BeGeN$_2$ (Pmc2$_1$), gallium at the germanium position (Ga$_{\mathrm{Ge}}$) by the study of a defect (r2SCAN, against HSE06's band edges, with one trapped carrier's self-interaction removed) -> defect formation energy at mid-gap under the most favorable growth conditions 0.34 eV